Task: estimate the HSEsol result for Ru₂CoSi (F-43m, #216).
Answer: calculated bandgap 0.00 eV

Task: estimate the DFT-PBEsol result for PtSn (Pm-3m, #221).
Answer: calculated bandgap 0.00 eV
Experiment gives PtSn (B8_1, P63/mmc) a band gap of 0 eV (a metal, no gap).